Calculated properties

Compound; Case; Method; Remark; Result
near-interface Si dangling bond (three Si–O back bonds) in polar-face 4H-SiC/SiO2 after H addition; 4.6 Å into the amorphous SiO2 from interface 1, the Si face, (0001), of 4H-SiC against SiO2; HISS; "one site in one model; shallow levels aren't counted; a lower structure may be missing"; stable charge across the gap of 4H-SiC 0.00 e
amorphous TiO2 with 4.1 OH/nm²; reaction O-H* + Ru(EtCp)(dmpd) → O-Ru(dmpd)* + EtCpH (Ru(EtCp)(dmpd) = (2,4-dimethylpentadienyl)(ethylcyclopentadienyl)ruthenium), 1.46 nm² cell, gas at 10 Pa; transition-state theory on optB88-vdW//r2SCAN+rVV10; "r2SCAN+rVV10 missed its lab check on sticking probabilities; one patch of a glass that a learned potential made; the product can fall back, so it assumes a further step that takes 1 s; with estimated vibrations"; "log10 of the net rate per site in s⁻¹, ignoring competing reactions (150 °C) -9.8; log10 of the net rate per site in s⁻¹, ignoring competing reactions (250 °C) -8.0; log10 of the net rate per site in s⁻¹, ignoring competing reactions (350 °C) -6.1; log10 of the net rate per site in s⁻¹, ignoring competing reactions (450 °C) -5.3"
gas-phase dissociative electron attachment e⁻ + MoCpH(CO) → MoCp(CO) + H⁻; -; B2GP-PLYP-D3(BJ)//ωB97X-D3(BJ); "not checked against measurements; a ground state's spin is unsure; spin-contaminated"; thermochemical threshold energy at 0 K 2.18 eV
InGaZnO4 with an amorphous structure; "O atom (bonded to 1 In and 3 Zn; 3.26 Å from the defect) at interstitial H (charge -1; as H on metal; nearest metals In at 1.9 Å, Ga at 2.0 Å, Zn at 2.6 Å, Ga at 3.1 Å and Zn at 3.4 Å)"; LAK on r2SCAN geometries; "such values missed their lab check; a learned potential made the glass; usually not the lowest form at this charge"; quadrupole coupling C_Q of ¹⁷O 1.14 MHz
amorphous HfO2 with 6.7 OH/nm²; "reaction [C5H7O2]* + Hf(NEtMe)4 → NEtMe* + [C5H7O2]Hf(NEtMe)3* (Hf(NEtMe)4 = tetrakis(ethylmethylamido)hafnium) at a full inhibitor layer of acetylacetone (enol) (bound by Hacac + OH* → C5H7O2* + H2O; 3.3 per nm²), less one molecule per cell,, 1.19 nm² cell"; r2SCAN+rVV10; "not checked against measurements; from a constrained structure, not a true saddle; one patch of a glass that a learned potential made"; transition-state energy (relative to the separated reactants) 1.26 eV
hydroxylated monoclinic ZrO2(-111) surface (4.5 bridging OH/nm²); "surface O atom (bonded to 3 Zr, and to Hf of the adsorbate; 0.9 Å below the adsorbate-free surface's top heavy atom) beside the adsorbed product of the step O-H* + Hf(NEtMe)4 → O-Hf(NEtMe)3* + HNEtMe, coverage 0.75 per nm²"; r2SCAN+rVV10; the product may have lower forms; "shortest bond length O-Zr 2.20 Å; longest bond length O-Zr 2.35 Å; bond length O-Hf (to the adsorbate) 2.19 Å"
clean (0001) surface of ruthenium; S atom (bonded to H and C, and to 2 Ru of the surface) of intact adsorbed EtSH, coverage 0.99 per nm²; RPBE ΔSCF on r2SCAN+rVV10 geometries; "not checked against measurements; at best metastable, as a reacted form is lower"; core-level S 2p3/2 binding-energy shift (relative to S bonded to H and C in gaseous EtSH, after adding the adsorbate-free surface's work function) -0.26 eV
the gas-phase dissociation Ni(CO)4 → Ni(CO)3 + CO; -; B2GP-PLYP-D3(BJ)//ωB97X-D3(BJ); not checked against measurements; bond dissociation energy at 0 K 1.66 eV
H-passivated Si(001)-(2×1); "reaction BH3(g) + H* → BH2* + H2(g) (exchange with a surface group; the two bonds swap partners) at a surface Si atom, 2.36 nm² cell"; RPBE//r2SCAN+rVV10; "not checked against measurements; other bonds change too"; reaction energy (from the separated reactants to the separated products) 0.03 eV
AlEt3 adsorbed on bare Ti(0001); coverage 0.84 per nm², intact; r2SCAN+rVV10; "this method missed its lab check; the slab's magnetism is unchecked; the slab's magnetism is probably much exaggerated; counts from the monomer, though the vapour can be largely dimers; at best metastable, as a reacted form is lower in r2SCAN+rVV10"; adsorption energy (negative if bound) -2.38 eV
aqueous cleavage of the Si-O bond of Si(OH)3-OAl(OH)3⁻ (a cluster model of a silicate of Al) by water (helped by H3PO4); 3 further explicit waters, etchant at 1 mol/L, associative path; LC-ωPBE-D3(BJ)/SMD//B3LYP-D4; "this method missed its lab check; includes the metal's uptake of water; the metal may hold too few waters; forms with a further bridge, which can be much lower, were left out"; "Gibbs energy of the reactant complex relative to the separated reactants (25 °C) -7.2 kJ/mol; Gibbs energy of the first transition state relative to the separated reactants (Si-O forms, 25 °C) 70.3 kJ/mol; Gibbs energy of the first intermediate relative to the separated reactants (adduct, 25 °C) 55.5 kJ/mol; Gibbs energy of the second intermediate relative to the separated reactants (adduct, 25 °C) 43.6 kJ/mol; Gibbs energy of the third transition state relative to the separated reactants (Si-O breaks, 25 °C) 52.8 kJ/mol; Gibbs energy of the product complex relative to the separated reactants (25 °C) -0.5 kJ/mol"
a free-standing (001) film of 4 cation layers cut from polar orthorhombic (Pca21) Hf0.5Zr0.5O2; polar axis c, Hf and Zr in alternate planes, with 2 H2O taken up on each face per 26 Å² cell, faces named by its polarization as cut; r2SCAN+rVV10; "not checked against measurements; the film left that phase as it relaxed, and what it became depends on the search; sensitive to the arrangement of H; the k-mesh can miss a band edge"; "ionisation energy (polarization's positive face) 5.08 eV; ionisation energy (polarization's negative face) 5.07 eV; electron affinity (polarization's positive face) 0.65 eV; electron affinity (polarization's negative face) 0.65 eV; calculated band gap (counting any surface states) 4.43 eV"